Formula, Space group, Case, Theory, Remark, Result
Pb3Sn3S2Se4, "P-3m1, #164", uniaxial strain ε = +1.5% along [1-100], PET-OMAD-S (machine-learned potential), -, "energy relative to the unstrained cell 0.739 meV/atom; uniaxial stress, positive in tension 0.604 GPa"
Ni3PtAu4, "R-3m, #166", -, LDA, -, calculated band gap 0.00 eV
Mg2Sb2S4BrCl, "Cm, #8", -, PBEsol, -, bulk modulus 38 GPa
In3AlPAs3, "Cm, #8", -, HSE06, -, formation energy -0.41 eV/atom
Co2SiGe2, "P-3m1, #164", lattice fixed to that of Co2GaGe2, r2SCAN, without LO-TO splitting, highest zone-center phonon 304 cm-1
Zn2SnSiAs4, "I-42m, #121", -, PBEsol, -, volume 23.0 Å³/atom
LiZrCu4, "F-43m, #216", -, PBEsol, -, lowest optical phonon at the zone centre (negative if imaginary) 114.2 cm⁻¹
Cu3AsTe2Se2, C2, +3% uniaxial strain along [001], SevenNet-l3i5 (machine-learned potential), without LO-TO splitting, highest zone-center phonon 195 cm-1